gaseous Si(OMe)3, name: trimethoxosilicon by binary-encounter-Bethe (BEB) theory on G0W0 levels//ωB97X-D3(BJ) (remark: not checked against measurements) → electron-impact TICS at 8 eV 0.00362 Å², electron-impact TICS at 10 eV 0.221 Å², electron-impact TICS at 12 eV 0.592 Å², electron-impact TICS at 15 eV 2.05 Å², electron-impact TICS at 20 eV 5.52 Å², electron-impact TICS at 30 eV 11.0 Å²
gaseous VI, name: vanadium monoiodide by binary-encounter-Bethe (BEB) theory on G0W0 levels//ωB97X-D3(BJ) (remark: not checked against measurements) → electron-impact TICS at 8 eV 0.0520 Å², electron-impact TICS at 10 eV 0.829 Å², electron-impact TICS at 12 eV 2.40 Å², electron-impact TICS at 15 eV 4.41 Å², electron-impact TICS at 20 eV 6.73 Å², electron-impact TICS at 30 eV 9.32 Å²
gaseous W(CO)4(N2), name: tetracarbonyl(dinitrogen)tungsten by binary-encounter-Bethe (BEB) theory on G0W0 levels//ωB97X-D3(BJ) (remark: not checked against measurements) → electron-impact TICS at 8 eV 0.0215 Å², electron-impact TICS at 10 eV 1.12 Å², electron-impact TICS at 12 eV 2.19 Å², electron-impact TICS at 15 eV 3.58 Å², electron-impact TICS at 20 eV 7.49 Å², electron-impact TICS at 30 eV 13.9 Å²
gaseous IrCp2, name: bis(cyclopentadienyl)iridium by binary-encounter-Bethe (BEB) theory on G0W0 levels//ωB97X-D3(BJ) (remark: not checked against measurements) → electron-impact TICS at 8 eV 1.16 Å², electron-impact TICS at 10 eV 3.07 Å², electron-impact TICS at 12 eV 5.43 Å², electron-impact TICS at 15 eV 9.55 Å², electron-impact TICS at 20 eV 16.6 Å², electron-impact TICS at 30 eV 26.2 Å²
gaseous AlMe(NHtBu), name: (tert-butylamido)(methyl)aluminium by binary-encounter-Bethe (BEB) theory on G0W0 levels//ωB97X-D3(BJ) (remark: not checked against measurements) → electron-impact TICS at 8 eV 0.131 Å², electron-impact TICS at 10 eV 0.711 Å², electron-impact TICS at 12 eV 1.53 Å², electron-impact TICS at 15 eV 3.83 Å², electron-impact TICS at 20 eV 8.75 Å², electron-impact TICS at 30 eV 15.5 Å²
gaseous IrCp(CO)(NMe3), name: carbonyl(cyclopentadienyl)(trimethylamine)iridium by binary-encounter-Bethe (BEB) theory on G0W0 levels//ωB97X-D3(BJ) (remark: not checked against measurements) → electron-impact TICS at 8 eV 0.961 Å², electron-impact TICS at 10 eV 2.74 Å², electron-impact TICS at 12 eV 4.81 Å², electron-impact TICS at 15 eV 8.49 Å², electron-impact TICS at 20 eV 15.9 Å², electron-impact TICS at 30 eV 26.5 Å²
gaseous Ag(Me-amd), name: (N,N'-dimethylacetamidinato)silver by binary-encounter-Bethe (BEB) theory on G0W0 levels//ωB97X-D3(BJ) (remark: not checked against measurements) → electron-impact TICS at 8 eV 0.236 Å², electron-impact TICS at 10 eV 0.993 Å², electron-impact TICS at 12 eV 2.09 Å², electron-impact TICS at 15 eV 4.64 Å², electron-impact TICS at 20 eV 9.68 Å², electron-impact TICS at 30 eV 16.6 Å²
gaseous Sc(OMe)2, name: dimethoxoscandium by binary-encounter-Bethe (BEB) theory on G0W0 levels//ωB97X-D3(BJ) (remark: not checked against measurements) → electron-impact TICS at 8 eV 0.576 Å², electron-impact TICS at 10 eV 1.03 Å², electron-impact TICS at 12 eV 1.94 Å², electron-impact TICS at 15 eV 3.36 Å², electron-impact TICS at 20 eV 6.34 Å², electron-impact TICS at 30 eV 10.4 Å²
gaseous Hf(NMe2)3(SMe), name: tris(dimethylamido)(methanethiolato)hafnium by binary-encounter-Bethe (BEB) theory on Hartree-Fock orbitals with an ωB97M-V threshold (remark: not checked against measurements) → electron-impact TICS at 8 eV 0.0275 Å², electron-impact TICS at 10 eV 0.786 Å², electron-impact TICS at 12 eV 2.43 Å², electron-impact TICS at 15 eV 5.51 Å², electron-impact TICS at 20 eV 12.6 Å², electron-impact TICS at 30 eV 23.2 Å²
gaseous MnEt(CO)4, name: tetracarbonyl(ethyl)manganese by binary-encounter-Bethe (BEB) theory on Hartree-Fock orbitals with an ωB97M-V threshold (remark: not checked against measurements; its ionization threshold is unsure) → electron-impact TICS at 8 eV 0.00298 Å², electron-impact TICS at 10 eV 0.302 Å², electron-impact TICS at 12 eV 0.842 Å², electron-impact TICS at 15 eV 1.80 Å², electron-impact TICS at 20 eV 4.50 Å², electron-impact TICS at 30 eV 10.4 Å²
gaseous MnCp(CO)(N2), name: carbonyl(cyclopentadienyl)(dinitrogen)manganese by binary-encounter-Bethe (BEB) theory on Hartree-Fock orbitals with an ωB97M-V threshold (remark: not checked against measurements; a ground state's spin is unsure) → electron-impact TICS at 8 eV 0.182 Å², electron-impact TICS at 10 eV 0.639 Å², electron-impact TICS at 12 eV 1.49 Å², electron-impact TICS at 15 eV 2.71 Å², electron-impact TICS at 20 eV 5.76 Å², electron-impact TICS at 30 eV 11.3 Å²
gaseous Re(NMe2), name: (dimethylamido)rhenium by binary-encounter-Bethe (BEB) theory on G0W0 levels//ωB97X-D3(BJ) (remark: not checked against measurements) → electron-impact TICS at 8 eV 0.539 Å², electron-impact TICS at 10 eV 1.72 Å², electron-impact TICS at 12 eV 3.14 Å², electron-impact TICS at 15 eV 5.24 Å², electron-impact TICS at 20 eV 8.70 Å², electron-impact TICS at 30 eV 13.1 Å²
gaseous HfBr3, name: hafnium tribromide by binary-encounter-Bethe (BEB) theory on G0W0 levels//ωB97X-D3(BJ) (remark: not checked against measurements) → electron-impact TICS at 8 eV 0.0169 Å², electron-impact TICS at 10 eV 0.282 Å², electron-impact TICS at 12 eV 0.931 Å², electron-impact TICS at 15 eV 4.19 Å², electron-impact TICS at 20 eV 8.72 Å², electron-impact TICS at 30 eV 13.8 Å²